Calculated properties

Crystal; Space group; System; Method; Remark; Result
RuO4 adsorbed on Al-terminated RuAl(100) precovered with 2.8 CH3 per nm²; -; 1.07 nm² cell; optB88-vdW//rev-vdW-DF2; "the same calculation in rev-vdW-DF2 missed its lab check on clean surfaces; the surface itself rearranges"; "adsorption energy (negative if bound) -8.21 eV; change in adsorption energy from the clean surface (positive if weaker) 0.14 eV"
the gas-phase reaction AlEtCl2 → AlEtCl + Cl; -; -; PBE0-D3(BJ); not checked against measurements; "bond dissociation enthalpy at 298 K 482.8 kJ/mol; reaction entropy at 298 K and 1 bar 143 J/(mol K)"
electron-induced dipolar dissociation (DD) of an isolated In(OH) molecule into In⁺ and [OH]⁻; -; -; CCSD(T)//ωB97X-D3(BJ); not checked against measurements; thermochemical threshold energy at 0 K 8.02 eV
amorphous In-Ga-Zn-O (In:Ga:Zn = 1:1:4); -; "O atom (bonded to 2 In and 2 Zn; 2.76 Å from the defect) at interstitial H (charge +1; as a hydroxyl; nearest metals Ga at 2.5 Å, Zn at 2.5 Å, Zn at 2.6 Å, Zn at 2.7 Å and In at 2.8 Å)"; DFT-r2SCAN; "such values missed their lab check; a learned potential made the glass; the sign means little, as η is near 1"; "quadrupole coupling C_Q of ¹⁷O -2.97 MHz; field-gradient asymmetry η 0.94"
clean (-111)-oriented monoclinic HfO2 surface; -; "surface Hf atom (bonded to 6 O, and to O of the adsorbate; 1.3 Å below the adsorbate-free surface's top heavy atom) beside intact adsorbed CO2, coverage 0.76 per nm²"; HSE06 ΔSCF on r²SCAN+rVV10 geometries; "its lab check passed, but had no case like this; its calibration, in a metal, may not carry over; less sure for a transition metal in a compound"; core-level Hf 4f7/2 binding energy (from the vacuum level of the adsorbate-free surface, calibrated to one measured line) 21.68 eV
polar orthorhombic (Pca21) Hf0.5Zr0.5O2 with Lu on 6.25% of the cation sites and compensating vacancies on 1.56% of the O sites; -; (111) film at 0% biaxial strain, one quasi-random Hf15Zr15Lu2O63 cell, single domain, axis 1 the long one and 3 along the polarization as counted from fluorite; DFT-r2SCAN; not checked against measurements; "elastic constant C11 360 GPa; elastic constant C22 389 GPa; elastic constant C33 389 GPa; elastic constant C23 129 GPa; elastic constant C13 109 GPa; elastic constant C12 142 GPa"
unsupported (10-10) slab of corundum-type α-Al2O3 (space group R-3c) containing 12 cation layers; -; indexed on a 4.8 × 4.8 × 13.0 Å cell, with 2 H2O taken up on each face per 62 Å² cell; PBEsol on r²SCAN+rVV10 geometries; the same calculation in r2SCAN+rVV10 missed its lab check; "surface energy (mean of both faces, relative to the crystal and free H2O at 0 K) 1.22 J/m²; energy change from the bare film (per H2O taken up, negative if favorable) -2.076 eV"
amorphous In-Ga-Zn oxide (In:Ga:Zn = 1:1:2); -; "Ga atom (bonded to 5 O; 3.19 Å from the defect) at an O vacancy holding two H (charge +2; as one H on metal and a hydroxyl; the missing O was bonded to 2 In and 2 Zn; nearest metals Zn at 1.8 Å, In at 2.1 Å, In at 2.4 Å, Zn at 3.0 Å and Ga at 3.4 Å)"; DFT-r2SCAN; "not checked against measurements; a learned potential made the glass; without the cell's charged background, about 0.2 eV higher per unit of positive charge; with the core hole its sign may differ"; "initial-state Ga 1s binding-energy shift (relative to its element's mean in the defect-free film) -0.28 eV; initial-state Ga 1s binding-energy shift (relative to the same atom without the defect) 0.08 eV"
an extra Na atom in borosilicate glass with four B to 15 Si; -; charge +1, mean over cells' lowest sites; DFT-r2SCAN; the glass is a bond-switching model; "Bader charge of Na 0.93 e; net spin moment 0 μB"
InGaZnO4 quenched into the amorphous state at 3 K ps⁻¹; -; In atom (bonded to 5 O at 2.07 to 2.27 Å), defect-free, quenched sample 1; LAK on r²SCAN geometries; "such values missed their lab check, which had only other elements; a learned potential made the glass"; quadrupole coupling C_Q of ¹¹⁵In 95 MHz
F_O in amorphous In-Ga-Zn-O (In:Ga:Zn = 1:3:2); -; at an O site originally bonded to Ga at 1.84 Å, Ga at 1.85 Å, Zn at 1.99 Å, Fermi level at the conduction band minimum, against ½F2 and ½O2; HISS; "a learned potential made the glass; not checked against measurements; one site in one model; the ion has left its site, so it's more like an interstitial near a neutral vacancy"; formation energy (charge -1) 0.28 eV
gas-phase ion-pair formation e⁻ + BCl2(SMe) → BCl(SMe)⁺ + Cl⁻ + e⁻; -; -; CCSD(T)//ωB97X-D3(BJ); not checked against measurements; thermochemical threshold energy at 0 K 8.39 eV
diamond cubic silicon; Fd-3m, #227; complex formed by a Fe interstitial and a Ga substitutional, charge 0, spin 3/2, about C3v symmetry, nucleus: Si with 4 Si at 2.35 to 2.36 Å, 4.58 Å from the atom with the most spin, mean of 3 alike; DFT-HSE06; the isotropic part lacks core polarization; "isotropic ²⁹Si hyperfine coupling a -2.87 MHz; axial ²⁹Si hyperfine coupling b (A∥ = a + 2b) -0.36 MHz"
alpha-germanium telluride; -; Mo substituting for Ge; DD-RSH-CAM; "a further charge may be stable; this method missed its lab check"; "highest stable charge 1 e; lowest stable charge 0.00 e"
ZrO2(-111) (monoclinic phase, bare surface); -; etch step NF3(g) → 2 F (each on 1 Zr) + F (on 2 Zr) + N (on 1 O), which forms NO, where the NO is held as a cation (NF3 breaking its N-F bond), 1.33 nm² cell; r²SCAN+rVV10; not checked against measurements; "activation barrier (from the adsorbed state) 0.25 eV; transition-state energy (relative to the separated reactants) -0.23 eV; reverse barrier 5.19 eV; overall barrier (largest rise from any state to a later one) 0.25 eV"
H/Si0.5Ge0.5(100)-(2×1) at a coverage of one H on each dimer atom; -; "etch step (*Si)2SiH2 + H(g) → (*Si)SiH3 + *Si• (H• breaking the Si-Si back bond; once the site has reacted with 1 H2), at a site with one Si that starts bonded to H at 1.49, H at 1.49, Si at 2.35 and Si at 2.35 Å, whose 2.35 Å bond breaks, 1.22 nm² cell"; RPBE//r²SCAN+rVV10; "not checked against measurements; one random arrangement of the alloy"; reaction energy (from the separated reactants to the product) -0.99 eV